When the (110) surface of PdSe [P42/mmc] is calculated with r2SCAN, the E_surf is 0.6 J/m². When rhombohedral ytterbium niobium carbide (Yb6Nb13C18) [R-3m, #166] is calculated with r2SCAN, the density is 8.92 g/cm³, the energy relative to competing phases is 23 meV/atom, the E_coh per atom is 6.84 eV atom⁻¹ and the total DOS at the Fermi energy is 0.51 per eV per atom. We ran r2SCAN on monoclinic Fe2Pd5Au2 intermetallic [C2/m, #12] and found that its mean atomic volume is 15 Å3/atom. We ran r2SCAN on AgHfTe [P4/nmm] (remark: the magnetic order is undecided) and found that its maximum magnetic moment on an individual atom is 0.19 μ_B, its J_s is 0.07 T and its absolute spin polarisation at the Fermi level is 9 %. We ran r2SCAN on tetragonal LuZn(PO4)(SO4) [I-4m2, #119] and found that its net spin moment is 0.0 μB per atom. When LiSmS2 [C2/m] is calculated with r2SCAN+rVV10, the compression modulus is 56 GPa. When a Na dopant on a Ca site in monoclinic tricalcium diphosphide [C2/m, #12] is calculated with the study of a defect (r2SCAN, against HSE06's band edges, with one trapped carrier's self-interaction removed), the defect formation energy E_f (E_F at midgap, most favorable chemical potentials) is 0.52 eV. We ran a learned potential, on slabs that it relaxed and DFT didn't on tetragonal TaW3Bi intermetallic [P4/nmm, #129] and found that its average surface energy of the equilibrium crystal shape from slabs relaxed with a machine-learned potential rather than DFT is 0.56 J/m², its surface area share of the dominant form in the equilibrium morphology (slabs relaxed by ML potential, not DFT) is 83 %, its flatness of the Wulff construction from slabs optimized with a machine-learned interatomic potential and not with DFT is 9.31, its Wulff shape elongation (MLIP-relaxed slabs, no DFT relaxation) is 1 and its equilibrium morphology sphericity (slabs optimised by ML potential, not by DFT) is 0.45. We ran r2SCAN+D4 on trigonal tantalum tungsten selenide (TaWSe4) [P3m1, #156] and found that its net spin moment is 0.0 μB per atom. When tungstenite (tungsten(IV) sulfide) [P6_3/mmc, #194] is calculated with r2SCAN+D4, the density is 7.53 g/cm³ and the energy relative to competing phases is -921 meV/atom. When it is measured, the density is 7.75 g/cm³ (2H). When a (0 0 1)-oriented surface of tetragonal Mg5Pt6Hg intermetallic [P4/mmm, #123] is calculated with r2SCAN, the energy of adsorption of SH (r²SCAN meta-GGA) is -0.51 eV. When V3Se4 [P63/m] is calculated with PBEsol, the density is 6.12 g/cm³, the energy relative to competing phases is -32 meV/atom and the total DOS at the Fermi energy is 0.68 per eV per atom. We ran r2SCAN on a (1 0 1)-oriented surface of tetragonal barium strontium silicide (Ba2SrSi4) [P4_2/mnm, #136] and found that its workfunction is 2.8 eV. When filled skutterudite KRu4Sb12 is calculated with r2SCAN, the mean atomic volume is 24 Å3/atom. We ran r2SCAN on a neutral N vacancy in orthorhombic manganese tantalum nitride (MnTaN2) [Cmcm, #63] (N-rich) and found that its formation enthalpy is 2.1 eV. When orthorhombic Rb2CdZnH2Te2 [Pna2_1, #33] is calculated with r2SCAN+rVV10, the computed band-gap energy is 2.3 eV. When a native O interstitial in monoclinic strontium niobium oxide (Sr5Nb2O10) [P2_1, #4] is calculated with r2SCAN+rVV10, the O–host binding energy for a single guest atom is 0.88 eV, the relaxation volume of one O interstitial is -1.6 Å^3 and the ΔM_tot of the cell on adding one O atom is 0.00 μ_B. We ran r2SCAN on the (211) surface of Mo3Zn [Pm-3n] and found that its E_surf is 2.8 J/m². We ran r2SCAN on a (1 0 2)-oriented surface of tetragonal ScGeO [P4/nmm, #129] and found that its workfunction is 3.9 eV. We ran r2SCAN on a (3 0 1)-oriented surface of tetragonal Li4YbMg4 intermetallic [I4/mmm, #139] and found that its E_surf is 0.7 J/m². When tetragonal Fe5Co2Pd5 intermetallic [P4/mmm, #123] is calculated with r2SCAN, the mean atomic volume is 13 Å3/atom. We ran r2SCANh on tetragonal AgPH2S [P4_2/m, #84] and found that its net spin moment is 0.0 μB per atom. We ran r2SCAN on monoclinic lutetium hafnium carbide (Lu4Hf2C5) [C2/m, #12] and found that its compression modulus is 129 GPa. We ran r2SCAN+rVV10 on monoclinic Al2GeSiS6 [Cc, #9] and found that its density is 2.48 g/cm³, its energy relative to competing phases is 57 meV/atom and its E_coh per atom is 4.34 eV atom⁻¹.